Compound	Space group	System	Functional	Remark	Result
BiSbTe3	Immm	-	PBE	-	density of states within about 0.4 eV of the Fermi level 0.664 states/eV per atom
intermetallic MoCoAl10	R-3	Pt atom occupying a Co lattice site (Pt(Co)), site fraction 1/4	LDA	-	density of states within about 0.4 eV of the Fermi level 0.465 states/eV per atom
HfPtSe4	P-3m1	Sb substituting for Se (next to 3 Pt), 6.25% Sb	vdW-DF	-	density of states within about 0.4 eV of the Fermi level 0.281 states/eV per atom
rhenium molybdenum oxide Re2MoO9	Cmmm	F atom occupying an O lattice site (F(O)) (site 3 of 4), doped with 5.56% fluorine	PBE	doubtful	density of states within about 0.4 eV of the Fermi level 0.358 states/eV per atom
calcium palladium arsenide CaPd2As2	I4/mmm	neutral vacancy on the Pd sublattice (V(Pd)), calculated in a cell of 25 atoms	r2SCAN	-	density of states within about 0.4 eV of the Fermi level 0.409 states/eV per atom
Ge5SiC2	P3m1	-	LDA	-	density of states within about 0.4 eV of the Fermi level 0.123 states/eV per atom
intermetallic BaHfAl4	F-43m	Ti atom occupying a Hf lattice site (Ti(Hf)), site fraction 1/4	AM05	-	density of states within about 0.4 eV of the Fermi level 0.659 states/eV per atom; net spin moment of the cell 0.001 μB; largest spin moment on one atom 0.001 μB
MnBi	P63/mmc	(11-20) surface, 6.5 Å film	PBE	-	density of states within about 0.4 eV of the Fermi level 0.624 states/eV per atom; spin polarisation near the Fermi level -17.78 %; largest spin moment on one atom 3.668 μB
Mg	Cmcm	-	revPBE	-	density of states within about 0.4 eV of the Fermi level 0.401 states/eV per atom; Drude plasma energy (mean over directions) 7.648 eV; resistivity times mean free path, ρλ (mean over directions) 9.863 10⁻¹⁶ Ω m²
NbWSe2Te2	P3m1	-	LDA	-	density of states within about 0.4 eV of the Fermi level 0.469 states/eV per atom
TaWS3Se	P3m1	neutral S vacancy (site 1 of 3), 24-atom cell	PBE+D3(BJ)	doubtful	density of states within about 0.4 eV of the Fermi level 0.395 states/eV per atom
indium lithium oxide InLiO	P4/mmm	with -1.5% equibiaxial strain parallel to (001) in the ordered crystal's frame	LDA	-	density of states within about 0.4 eV of the Fermi level 0.165 states/eV per atom
LuNi2B2C	I4/mmm	Mn atom occupying a Ni lattice site (Mn(Ni)), site fraction 1/10	PBE	-	density of states within about 0.4 eV of the Fermi level 0.284 states/eV per atom
lithium scandium tantalum sulfide Li2ScTaS4	P2/m	-	WC	-	density of states within about 0.4 eV of the Fermi level 0.339 states/eV per atom
η-AuSn4	Ccce	Pt atom occupying an Au lattice site (Pt(Au)), doped with 25% platinum	AM05	-	density of states within about 0.4 eV of the Fermi level 0.398 states/eV per atom
intermetallic Al2Cu	P-3m1	neutral antisite Al on the Cu sublattice (Al(Cu)), calculated in a cell of 27 atoms	PBEsol	-	density of states within about 0.4 eV of the Fermi level 0.266 states/eV per atom